First-principles data

SrFe$_2$O$_6$ (P$\bar{3}$1m, trigonal)
functional: r2SCAN
remark: not the ground state
polycrystalline shear wave velocity: 3.372 km s⁻¹
elastic Debye temperature θ$_D$: 484.9 K

Ti3NbMo2Al4 (P1)
functional: PET-OMAD-S (machine-learned potential)
polycrystalline shear wave velocity: 3.349 km s⁻¹
elastic Debye temperature θ$_D$: 444.5 K

La$_4$Se$_3$S$_5$ (P1, triclinic)
functional: MACE-MPA-0 (machine-learned potential)
polycrystalline shear wave velocity: 2.524 km s⁻¹
elastic Debye temperature θ$_D$: 289.3 K

CuAuAg$_7$ (P312, trigonal)
functional: r2SCAN
polycrystalline shear wave velocity: 1.558 km s⁻¹
elastic Debye temperature θ$_D$: 205.1 K

Hf$_2$Zr$_2$C$_2$SO (P2/m, monoclinic)
functional: SevenNet-l3i5 (machine-learned potential)
polycrystalline shear wave velocity: 2.831 km s⁻¹
elastic Debye temperature θ$_D$: 392.1 K

orthorhombic Al2MnWO8 (Cmmm, No. 65)
functional: PBEsol
polycrystalline shear wave velocity: 4.480 km s⁻¹
elastic Debye temperature θ$_D$: 697.7 K

YScTi$_2$V$_2$Ir$_4$ (C222, orthorhombic)
functional: HSE06
polycrystalline shear wave velocity: 2.247 km s⁻¹
elastic Debye temperature θ$_D$: 288.0 K

orthorhombic La2SeSO2 (Cmc21, No. 36)
functional: SevenNet-l3i5 (machine-learned potential)
polycrystalline shear wave velocity: 2.420 km s⁻¹
elastic Debye temperature θ$_D$: 295.6 K

Rh5CoAl4 (P4/mmm)
functional: r2SCAN
polycrystalline shear wave velocity: 3.459 km s⁻¹
elastic Debye temperature θ$_D$: 486.8 K

BeZn$_2$TeSe$_2$ (Cm, monoclinic)
functional: PET-OMAD-S+D3(BJ) (machine-learned potential)
polycrystalline shear wave velocity: 2.369 km s⁻¹
elastic Debye temperature θ$_D$: 283.1 K

Li$_2$Cu$_2$In$_8$As$_3$PS$_8$ (Pm, monoclinic)
functional: PET-OMat-S (machine-learned potential)
polycrystalline shear wave velocity: 2.252 km s⁻¹
elastic Debye temperature θ$_D$: 257.9 K

Ca3PbGe2O8 (C2)
functional: r2SCAN
polycrystalline shear wave velocity: 2.665 km s⁻¹
elastic Debye temperature θ$_D$: 365.2 K

Mo2WNi3P3 (Amm2)
functional: MACE-MPA-0 (machine-learned potential)
polycrystalline shear wave velocity: 3.214 km s⁻¹
elastic Debye temperature θ$_D$: 468.9 K

Y$_8$Cu$_3$Au$_3$Zn$_2$ (I4/mmm, tetragonal)
functional: MACE-MPA-0 (machine-learned potential)
polycrystalline shear wave velocity: 2.127 km s⁻¹
elastic Debye temperature θ$_D$: 249.9 K

Ba$_2$Bi$_5$As (Cm, monoclinic)
functional: MACE-MPA-0 (machine-learned potential)
polycrystalline shear wave velocity: 1.248 km s⁻¹
elastic Debye temperature θ$_D$: 124.8 K

SrPdGa$_4$ (Cmcm, orthorhombic)
functional: PBEsol
polycrystalline shear wave velocity: 2.278 km s⁻¹
elastic Debye temperature θ$_D$: 282.6 K

Ta4VSi (Amm2)
functional: PET-OMat-S (machine-learned potential)
polycrystalline shear wave velocity: 1.805 km s⁻¹
elastic Debye temperature θ$_D$: 238.1 K

Y6As2P3Bi (C2)
functional: PET-OMAD-S (machine-learned potential)
polycrystalline shear wave velocity: 2.917 km s⁻¹
elastic Debye temperature θ$_D$: 334.6 K

Fe$_2$Co$_4$Ni$_3$Pd (P1, triclinic)
functional: EAM (force field)
polycrystalline shear wave velocity: 2.486 km s⁻¹
elastic Debye temperature θ$_D$: 367.5 K

Hf$_2$Ti$_2$Ni$_4$Si$_3$Ge (Cm, monoclinic)
functional: SevenNet-l3i5 (machine-learned potential)
polycrystalline shear wave velocity: 2.519 km s⁻¹
elastic Debye temperature θ$_D$: 339.8 K

Sr$_4$Al$_2$Ge$_2$AsP (Pm, monoclinic)
functional: MACE-MPA-0 (machine-learned potential)
polycrystalline shear wave velocity: 2.140 km s⁻¹
elastic Debye temperature θ$_D$: 230.0 K

SrSc$_2$S$_3$O (Cmc2$_1$, orthorhombic)
functional: MACE-MPA-0 (machine-learned potential)
polycrystalline shear wave velocity: 3.082 km s⁻¹
elastic Debye temperature θ$_D$: 378.1 K

Fe2Pd4Se3S (Cm)
functional: PET-OMat-S (machine-learned potential)
polycrystalline shear wave velocity: 2.189 km s⁻¹
elastic Debye temperature θ$_D$: 291.9 K

Na$_4$SiCN$_4$ (C2/m, monoclinic)
functional: PBEsol
polycrystalline shear wave velocity: 2.938 km s⁻¹
elastic Debye temperature θ$_D$: 403.1 K